DFT results

a vacuum-separated Hf0.5Zr0.5O2 (111) slab containing 5 cation planes and constructed from the non-centrosymmetric orthorhombic structure (space group Pca2_1) (polar axis along [001], Hf and Zr ordered in alternate layers, 1×2 supercell, F⁻ adsorbates (positive face) paired with substitutional F_O (negative face), 3 of each per 91 Å²) was studied in r2SCAN+rVV10 (remark: not checked against measurements), where its mean bond distance from O to its 4 nearest-neighbor cations at the surface the polarization points away from equals 2.18 angstrom and its mean net atomic charge from Bader analysis for oxygen bonded to 4 cations on the face at the negative end of the polarisation equals -1.34 e.